Computed values

optB88-vdW predicts that the (110) tetragonal Ag2BaSb2 surface [P4/nmm, no. 129] (7.2 Å film) has a density of states within about 0.2 eV of the Fermi energy of 0.565 states/eV per atom. r2SCAN gives the (110) tetragonal Co2PdPt surface [P4/mmm, no. 123] (3.7 Å film) a density of states within about 0.2 eV of the Fermi energy of 0.957 states/eV per atom, an electron spin polarization in an energy window around EF of -63.83 % and a largest local spin magnetic moment μ_spin of 2.276 μB. PBEsol gives the (100) tetragonal BaGe2MgPt surface [I-4m2, no. 119] (8.8 Å film) a density of states within about 0.2 eV of the Fermi energy of 0.507 states/eV per atom. r2SCAN gives a (10-10) thin film of Mn4TiZr (about 12 Å thick) a density of states within about 0.2 eV of the Fermi energy of 1.087 states/eV per atom. HSE06 gives tetragonal Bi4Sc5Te [I4/m, no. 87] a density of states within about 0.2 eV of the Fermi energy of 0.242 states/eV per atom. PBEsol gives the (11-20) rhombohedral Ni4Pd2Pt surface [R3m, no. 160] (6.6 Å film) a density of states within about 0.2 eV of the Fermi energy of 1.633 states/eV per atom, an electron spin polarization in an energy window around EF of -68.59 % and a largest local spin magnetic moment μ_spin of 0.894 μB. r2SCAN gives rhombohedral Ag4Au [R-3m, no. 166] a density of states within about 0.2 eV of the Fermi energy of 0.254 states/eV per atom. r²SCAN+SOC predicts that the (100) surface of WMo [P4/nmm] (11.1 Å film) (remark: doubtful) has a density of states within about 0.2 eV of the Fermi energy of 0.673 states/eV per atom. PBEsol predicts that the (11-20) rhombohedral PScSeZr surface [R3m, no. 160] (3.7 Å film) has a density of states within about 0.2 eV of the Fermi energy of 0.901 states/eV per atom. r2SCAN gives the (11-20) surface of AuAgCuIn [P3m1] (4.5 Å film) (remark: doubtful) a density of states within about 0.2 eV of the Fermi energy of 0.366 states/eV per atom. HSE06 gives a (010) thin film of In3MgSn2 (about 14 Å thick (on the ordered crystal's own axes), with Ge for the outermost Sn) (remark: doubtful) a density of states within about 0.2 eV of the Fermi energy of 0.393 states/eV per atom. r²SCAN+rVV10 gives monoclinic Cr3Pd7 [C2/m, no. 12] (remark: not the ground state) a density of states within about 0.2 eV of the Fermi energy of 0.981 states/eV per atom, an electron spin polarization in an energy window around EF of 67.98 % and a largest local spin magnetic moment μ_spin of 3.509 μB. r2SCAN predicts that a (001) film of Ni5SnAs2 (about 11 Å thick (on the ordered crystal's own axes), with P for the outermost As) has a density of states within about 0.2 eV of the Fermi energy of 0.600 states/eV per atom. optB88-vdW predicts that the (111) surface of L12 TiIr3 [Pm-3m] (6.6 Å film) has a density of states within about 0.2 eV of the Fermi energy of 1.155 states/eV per atom. PBEsol gives AgCu4Al2 [I4/mmm] a density of states within about 0.2 eV of the Fermi energy of 0.261 states/eV per atom, a GH of 46.12 GPa, an E_Hill of 124.8 GPa, an elastic stiffness constant C11 of 155.0 GPa, an elastic stiffness constant C12 of 134.1 GPa and an elastic stiffness constant C13 of 129.8 GPa. HISS predicts that the (110) tetragonal AgPd5 surface [P4/mmm, no. 123] (11.7 Å film) (remark: doubtful) has a density of states within about 0.2 eV of the Fermi energy of 0.710 states/eV per atom. PBEsol gives the (110) cubic MgPdRhZn surface [F-43m, no. 216] (6.4 Å film) a density of states within about 0.2 eV of the Fermi energy of 0.444 states/eV per atom. HSE06 gives the (110) surface of NbRhCoGa [F-43m] (6.4 Å film) a density of states within about 0.2 eV of the Fermi energy of 0.311 states/eV per atom, an electron spin polarization in an energy window around EF of -5.37 % and a largest local spin magnetic moment μ_spin of 1.788 μB. PBEsol gives the (110) surface of YPtPdIn [F-43m] (7.1 Å film) a density of states within about 0.2 eV of the Fermi energy of 0.592 states/eV per atom. r2SCAN gives the (110) tetragonal Hf5In surface [P4/mmm, no. 123] (8.8 Å film) a density of states within about 0.2 eV of the Fermi energy of 1.039 states/eV per atom. vdW-DF3-opt2 gives the (110) surface of VMo [Pm-3m] (10.7 Å film) a density of states within about 0.2 eV of the Fermi energy of 0.928 states/eV per atom. PBEsol predicts that the (101) surface of Ru3ZnSi2 [P4/mmm] (11.1 Å film) (remark: doubtful) has a density of states within about 0.2 eV of the Fermi energy of 0.660 states/eV per atom. HSE06 gives the (0001) hexagonal TaZn3 surface [P63/mmc, no. 194] (11.1 Å film) a density of states within about 0.2 eV of the Fermi energy of 0.321 states/eV per atom. PBEsol gives the (100) orthorhombic Co3Nb surface [Pmmn, no. 59] (8.2 Å film) (remark: doubtful) a density of states within about 0.2 eV of the Fermi energy of 0.992 states/eV per atom and an electron spin polarization in an energy window around EF of -55.06 %.